Simulation summary

| Crystal | Space group | Functional | Reflectance (450 nm) [%] | Reflectance (550 nm) [%] | Reflectance (633 nm) [%] | Reflectance (650 nm) [%] |
|---|---|---|---|---|---|---|
| orthorhombic SnAgCu | Immm | r2SCAN | 60 | 75 | 83 | 84 |